- InGaZnO4 in the amorphous phase, In atom (bonded to 6 O; 2.56 Å from the defect) at interstitial H (charge +1; as a hydroxyl; nearest metals Zn at 2.3 Å, Zn at 2.5 Å, In at 2.5 Å, In at 2.6 Å and In at 2.8 Å): HSE06 on r2SCAN geometries (remark: such values missed their lab check, which had only other elements; a learned potential made the glass) quadrupole coupling C_Q of ¹¹⁵In 300 MHz